Simulation summary

At the AMSET without the carriers' screening of phonons (r2SCAN's bands fitted to HSE06's, with spin-orbit coupling) level, CaZn$_{2}$O$_{3}$ (Cmc2$_{1}$, no. 36) shows a POP share of the total hole scattering rate at 900 K (pure crystal) of 86 %, a p-type power factor anisotropy at 900 K (AMSET, best-axis peak over worst-axis value at the same doping) of 4.6, an AMSET best-axis power factor S²σ at optimal hole doping at 900 K of 4.3 μW/(cm K²), an electrical conductivity σ computed with AMSET for 10¹⁹ cm⁻³ hole doping at 900 K of 1 S/cm and a μ$_{h}$ (p = 10¹⁹ cm⁻³, 900 K, AMSET) of 0.0 cm²/(V s). At the AMSET without the carriers' screening of phonons (r2SCAN's bands fitted to HSE06's, with spin-orbit coupling) level, ZnBe2Te3 (Cc) shows a POP share of the total hole scattering rate at 900 K (pure crystal) of 92 %, a p-type power factor anisotropy at 900 K (AMSET, best-axis peak over worst-axis value at the same doping) of 1.0, an AMSET best-axis power factor S²σ at optimal hole doping at 900 K of 20.7 μW/(cm K²), an electrical conductivity σ computed with AMSET for 10¹⁹ cm⁻³ hole doping at 900 K of 45 S/cm and a μ$_{h}$ (p = 10¹⁹ cm⁻³, 900 K, AMSET) of 28 cm²/(V s). At the AMSET without the carriers' screening of phonons (r2SCAN's bands fitted to HSE06's, with spin-orbit coupling) level, TlBSe$_{3}$ (Cc, no. 9) shows a POP share of the total hole scattering rate at 900 K (pure crystal) of 98 %, a p-type power factor anisotropy at 900 K (AMSET, best-axis peak over worst-axis value at the same doping) of 2.1, an AMSET best-axis power factor S²σ at optimal hole doping at 900 K of 4.1 μW/(cm K²), an electrical conductivity σ computed with AMSET for 10¹⁹ cm⁻³ hole doping at 900 K of 3 S/cm and a μ$_{h}$ (p = 10¹⁹ cm⁻³, 900 K, AMSET) of 2 cm²/(V s). At the AMSET without the carriers' screening of phonons (r2SCAN's bands fitted to HSE06's, with spin-orbit coupling) level, Zn2PI (I-42d) shows a POP share of the total hole scattering rate at 900 K (pure crystal) of 94 %, a p-type power factor anisotropy at 900 K (AMSET, best-axis peak over worst-axis value at the same doping) of 1.1, an AMSET best-axis power factor S²σ at optimal hole doping at 900 K of 9.5 μW/(cm K²), an electrical conductivity σ computed with AMSET for 10¹⁹ cm⁻³ hole doping at 900 K of 6 S/cm and a μ$_{h}$ (p = 10¹⁹ cm⁻³, 900 K, AMSET) of 4 cm²/(V s). At the AMSET without the carriers' screening of phonons (r2SCAN's bands fitted to HSE06's, with spin-orbit coupling) level, Na$_{3}$Cd$_{2}$Cl$_{7}$ (Cmc2$_{1}$, no. 36) shows a POP share of the total hole scattering rate at 900 K (pure crystal) of 99 %, a p-type power factor anisotropy at 900 K (AMSET, best-axis peak over worst-axis value at the same doping) of 5.1, an AMSET best-axis power factor S²σ at optimal hole doping at 900 K of 0.6 μW/(cm K²), an electrical conductivity σ computed with AMSET for 10¹⁹ cm⁻³ hole doping at 900 K of 0.00 S/cm and a μ$_{h}$ (p = 10¹⁹ cm⁻³, 900 K, AMSET) of 0.0 cm²/(V s). At the AMSET without the carriers' screening of phonons (r2SCAN's bands fitted to HSE06's, with spin-orbit coupling) level, MgZn$_{2}$O$_{3}$ (Cmc2$_{1}$, no. 36) shows a POP share of the total hole scattering rate at 900 K (pure crystal) of 91 %, a p-type power factor anisotropy at 900 K (AMSET, best-axis peak over worst-axis value at the same doping) of 1.7, an AMSET best-axis power factor S²σ at optimal hole doping at 900 K of 6.7 μW/(cm K²), an electrical conductivity σ computed with AMSET for 10¹⁹ cm⁻³ hole doping at 900 K of 1 S/cm and a μ$_{h}$ (p = 10¹⁹ cm⁻³, 900 K, AMSET) of 1 cm²/(V s). At the AMSET without the carriers' screening of phonons (r2SCAN's bands fitted to HSE06's, with spin-orbit coupling) level, MgBeSi$_{2}$Sb$_{4}$ (I$\bar{4}$, no. 82) shows a POP share of the total hole scattering rate at 900 K (pure crystal) of 71 %, a p-type power factor anisotropy at 900 K (AMSET, best-axis peak over worst-axis value at the same doping) of 1.0, an AMSET best-axis power factor S²σ at optimal hole doping at 900 K of 54.5 μW/(cm K²), an electrical conductivity σ computed with AMSET for 10¹⁹ cm⁻³ hole doping at 900 K of 171 S/cm and a μ$_{h}$ (p = 10¹⁹ cm⁻³, 900 K, AMSET) of 107 cm²/(V s). At the AMSET without the carriers' screening of phonons (r2SCAN's bands fitted to HSE06's, with spin-orbit coupling) level, ordered Mg$_{0.5}$Cd$_{0.5}$Se$_{0.5}$S$_{0.5}$ (P3m1, no. 156) shows a POP share of the total hole scattering rate at 900 K (pure crystal) of 92 %, a p-type power factor anisotropy at 900 K (AMSET, best-axis peak over worst-axis value at the same doping) of 12.2, an AMSET best-axis power factor S²σ at optimal hole doping at 900 K of 9.7 μW/(cm K²), an electrical conductivity σ computed with AMSET for 10¹⁹ cm⁻³ hole doping at 900 K of 7 S/cm and a μ$_{h}$ (p = 10¹⁹ cm⁻³, 900 K, AMSET) of 4 cm²/(V s). According to AMSET without the carriers' screening of phonons (r2SCAN's bands fitted to HSE06's, with spin-orbit coupling), BaP8 (P-1) has a POP share of the total hole scattering rate at 900 K (pure crystal) of 94 %, a p-type power factor anisotropy at 900 K (AMSET, best-axis peak over worst-axis value at the same doping) of 5.1, an AMSET best-axis power factor S²σ at optimal hole doping at 900 K of 15.5 μW/(cm K²), an electrical conductivity σ computed with AMSET for 10¹⁹ cm⁻³ hole doping at 900 K of 12 S/cm and a μ$_{h}$ (p = 10¹⁹ cm⁻³, 900 K, AMSET) of 7 cm²/(V s). According to AMSET without the carriers' screening of phonons (r2SCAN's bands fitted to HSE06's, with spin-orbit coupling), AgZn$_{2}$AlTe$_{4}$ (I$\bar{4}$2m, no. 121) has a POP share of the total hole scattering rate at 900 K (pure crystal) of 91 %, a p-type power factor anisotropy at 900 K (AMSET, best-axis peak over worst-axis value at the same doping) of 1.0, an AMSET best-axis power factor S²σ at optimal hole doping at 900 K of 18.0 μW/(cm K²), an electrical conductivity σ computed with AMSET for 10¹⁹ cm⁻³ hole doping at 900 K of 30 S/cm and a μ$_{h}$ (p = 10¹⁹ cm⁻³, 900 K, AMSET) of 19 cm²/(V s). According to AMSET without the carriers' screening of phonons (r2SCAN's bands fitted to HSE06's, with spin-orbit coupling), Ba$_{2}$GeAs$_{2}$ (P2$_{1}$/c, no. 14) has a POP share of the total hole scattering rate at 900 K (pure crystal) of 95 %, a p-type power factor anisotropy at 900 K (AMSET, best-axis peak over worst-axis value at the same doping) of 10.0, an AMSET best-axis power factor S²σ at optimal hole doping at 900 K of 7.2 μW/(cm K²), an electrical conductivity σ computed with AMSET for 10¹⁹ cm⁻³ hole doping at 900 K of 6 S/cm and a μ$_{h}$ (p = 10¹⁹ cm⁻³, 900 K, AMSET) of 4 cm²/(V s). At the AMSET without the carriers' screening of phonons (r2SCAN's bands fitted to HSE06's, with spin-orbit coupling) level, InSbS$_{3}$ (Pnma, no. 62) shows a POP share of the total hole scattering rate at 900 K (pure crystal) of 93 %, a p-type power factor anisotropy at 900 K (AMSET, best-axis peak over worst-axis value at the same doping) of 2.9, an AMSET best-axis power factor S²σ at optimal hole doping at 900 K of 9.9 μW/(cm K²), an electrical conductivity σ computed with AMSET for 10¹⁹ cm⁻³ hole doping at 900 K of 2 S/cm and a μ$_{h}$ (p = 10¹⁹ cm⁻³, 900 K, AMSET) of 1 cm²/(V s).